DFT results

According to r2SCAN, an O atom (bonded to 1 In and 3 Zn; 2.73 Å from the defect) at interstitial H (charge -1; as a hydroxyl; nearest metals Zn at 2.4 Å, In at 2.5 Å, Zn at 2.6 Å, In at 2.7 Å and Zn at 2.7 Å) in amorphous indium zinc oxide with an atomic In:Zn ratio of 1:2 (remark: not checked against measurements; a learned potential made the glass; it may ionize in a larger cell; metals trap two of the electrons, and in HSE06 such forms are almost never as stable as charge +1; without the cell's charged background, about 0.2 eV higher per unit of positive charge; with the core hole its sign may differ) has an initial-state ΔBE(O 1s) vs. the O mean in the defect-free film of -0.13 eV and an O 1s binding energy shift in the initial-state approximation, relative to the same atom without the defect of -0.20 eV. At the r2SCAN level, an O atom (bonded to 2 In and 2 Zn; 3.23 Å from the defect) at an O vacancy (charge 0; the missing O was bonded to 1 In, 1 Ga and 1 Zn; nearest metals Ga at 1.4 Å, Zn at 1.6 Å, In at 2.1 Å, Zn at 3.3 Å and Zn at 3.4 Å) in amorphous In-Ga-Zn oxide (In:Ga:Zn = 5:1:3) (remark: not checked against measurements; a learned potential made the glass; with the core hole its sign may differ) shows an initial-state ΔBE(O 1s) vs. the O mean in the defect-free film of 0.10 eV and an O 1s binding energy shift in the initial-state approximation, relative to the same atom without the defect of -0.12 eV. At the r2SCAN level, an O atom (bonded to 1 Ga and 3 Zn; to 1 Ga and 2 Zn without the defect; 3.02 Å from the defect) at interstitial H (charge -1; as a hydroxyl; nearest metals Zn at 2.3 Å, Zn at 2.4 Å, Zn at 2.6 Å, Ga at 2.8 Å and Ga at 3.5 Å) in amorphous mixed oxide of indium, gallium and zinc in the atomic proportions 1:2:1 (remark: not checked against measurements; a learned potential made the glass; metals trap two of the electrons, and in HSE06 such forms are almost never as stable as charge +1; includes a lasting rearrangement of the glass; without the cell's charged background, about 0.2 eV higher per unit of positive charge; with the core hole its sign may differ) shows an initial-state ΔBE(O 1s) vs. the O mean in the defect-free film of -0.45 eV and an O 1s binding energy shift in the initial-state approximation, relative to the same atom without the defect of 0.18 eV. According to r2SCAN, an O atom (bonded to 2 In and 1 Zn; to 2 In and 2 Zn without the defect; 2.23 Å from the defect) at an O vacancy (charge +2; the missing O was bonded to 2 In and 1 Ga; nearest metals In at 2.3 Å, In at 2.3 Å, Ga at 3.2 Å, Ga at 3.3 Å and Ga at 3.3 Å) in amorphous mixed oxide of indium, gallium and zinc in the atomic proportions 1:1:2 (remark: not checked against measurements; a learned potential made the glass; includes a lasting rearrangement of the glass; without the cell's charged background, about 0.2 eV higher per unit of positive charge; with the core hole its sign may differ) has an initial-state ΔBE(O 1s) vs. the O mean in the defect-free film of -0.05 eV and an O 1s binding energy shift in the initial-state approximation, relative to the same atom without the defect of 0.13 eV. According to r2SCAN, an O atom (bonded to 2 Ga and 1 Zn; 3.21 Å from the defect) at an O vacancy (charge +2; the missing O was bonded to 2 Ga and 1 Zn; nearest metals Ga at 2.1 Å, Zn at 2.1 Å, Ga at 2.5 Å, Zn at 2.8 Å and Ga at 3.1 Å) in amorphous gallium zinc oxide with an atomic Ga:Zn ratio of 2:1 (remark: not checked against measurements; a learned potential made the glass; includes a lasting rearrangement of the glass; without the cell's charged background, about 0.2 eV higher per unit of positive charge; with the core hole its sign may differ) has an initial-state ΔBE(O 1s) vs. the O mean in the defect-free film of 0.44 eV and an O 1s binding energy shift in the initial-state approximation, relative to the same atom without the defect of 0.50 eV. At the r2SCAN level, an O atom (bonded to 1 In, 1 Ga and 1 Zn; 3.34 Å from the defect) at an O vacancy (charge +2; the missing O was bonded to 2 In and 2 Zn; nearest metals In at 2.4 Å, In at 2.4 Å, Zn at 2.6 Å, Zn at 3.4 Å and Zn at 3.5 Å) in amorphous mixed oxide of indium, gallium and zinc in the atomic proportions 2:1:3 (remark: not checked against measurements; a learned potential made the glass; without the cell's charged background, about 0.2 eV higher per unit of positive charge; with the core hole its sign may differ) shows an initial-state ΔBE(O 1s) vs. the O mean in the defect-free film of -0.09 eV and an O 1s binding energy shift in the initial-state approximation, relative to the same atom without the defect of -0.01 eV. According to r2SCAN, an O atom (bonded to 3 Ga; 2.90 Å from the defect) at interstitial H (charge -1; as H on metal; nearest metals Ga at 1.6 Å, Ga at 2.0 Å, Ga at 3.1 Å, Ga at 3.6 Å and Ga at 3.6 Å) in amorphous Ga2O3 (remark: not checked against measurements; a learned potential made the glass; usually not the lowest form at this charge; without the cell's charged background, about 0.2 eV higher per unit of positive charge; with the core hole its sign may differ) has an initial-state ΔBE(O 1s) vs. the O mean in the defect-free film of 0.03 eV and an O 1s binding energy shift in the initial-state approximation, relative to the same atom without the defect of -0.40 eV. According to r2SCAN, an O atom (bonded to 4 In; 3.82 Å from the defect) at interstitial H (charge +1; as a hydroxyl; nearest metals Zn at 2.4 Å, In at 2.6 Å, In at 2.7 Å, In at 2.7 Å and Zn at 3.0 Å) in amorphous indium zinc oxide with an atomic In:Zn ratio of 2:1 (remark: not checked against measurements; a learned potential made the glass; includes a lasting rearrangement of the glass; without the cell's charged background, about 0.2 eV higher per unit of positive charge; with the core hole its sign may differ) has an initial-state ΔBE(O 1s) vs. the O mean in the defect-free film of 0.33 eV and an O 1s binding energy shift in the initial-state approximation, relative to the same atom without the defect of 0.09 eV. At the r2SCAN level, an O atom (bonded to 1 In and 3 Zn; 3.13 Å from the defect) at an O vacancy holding one H (charge -1; as H on metal; the missing O was bonded to 1 In and 2 Zn; nearest metals Zn at 1.6 Å, Zn at 1.8 Å, In at 1.8 Å, In at 2.8 Å and Zn at 2.8 Å) in amorphous mixed oxide of indium, gallium and zinc in the atomic proportions 1:1:4 (remark: not checked against measurements; a learned potential made the glass; metals trap two of the electrons, and in HSE06 such forms are almost never as stable as charge +1; without the cell's charged background, about 0.2 eV higher per unit of positive charge; with the core hole its sign may differ) shows an initial-state ΔBE(O 1s) vs. the O mean in the defect-free film of 0.24 eV and an O 1s binding energy shift in the initial-state approximation, relative to the same atom without the defect of -0.01 eV. At the r2SCAN level, an O atom (bonded to 3 In and 1 Ga; 3.17 Å from the defect) at an O vacancy holding two H (charge 0; as two H on metals; the missing O was bonded to 2 In and 2 Ga; nearest metals In at 1.9 Å, Ga at 2.1 Å, In at 2.1 Å, Ga at 2.9 Å and Ga at 3.4 Å) in amorphous indium gallium oxide with an atomic In:Ga ratio of 2:1 (remark: not checked against measurements; a learned potential made the glass; includes a lasting rearrangement of the glass; with the core hole its sign may differ) shows an initial-state ΔBE(O 1s) vs. the O mean in the defect-free film of 0.22 eV and an O 1s binding energy shift in the initial-state approximation, relative to the same atom without the defect of 0.04 eV. According to r2SCAN, an O atom (bonded to 2 In and 2 Zn; 3.18 Å from the defect) at two interstitial H from a split H2 (charge 0; as one H on metal and a hydroxyl; the metals nearest to either H are Zn at 1.6 Å, Zn at 2.3 Å, Zn at 2.4 Å, Zn at 2.4 Å and Zn at 2.6 Å) in amorphous indium zinc oxide with an atomic In:Zn ratio of 1:3 (remark: not checked against measurements; a learned potential made the glass; with the core hole its sign may differ) has an initial-state ΔBE(O 1s) vs. the O mean in the defect-free film of 0.42 eV and an O 1s binding energy shift in the initial-state approximation, relative to the same atom without the defect of 0.11 eV. According to r2SCAN, an O atom (bonded to 3 Ga; 2.63 Å from the defect) at an O vacancy holding two H (charge +2; as one H on metal and a hydroxyl; the missing O was bonded to 3 Ga; nearest metals Ga at 1.6 Å, Ga at 2.6 Å, Ga at 3.0 Å, Ga at 3.3 Å and Ga at 3.3 Å) in amorphous gallium zinc oxide with an atomic Ga:Zn ratio of 5:1 (remark: not checked against measurements; a learned potential made the glass; without the cell's charged background, about 0.2 eV higher per unit of positive charge; with the core hole its sign may differ) has an initial-state ΔBE(O 1s) vs. the O mean in the defect-free film of 0.01 eV and an O 1s binding energy shift in the initial-state approximation, relative to the same atom without the defect of 0.47 eV.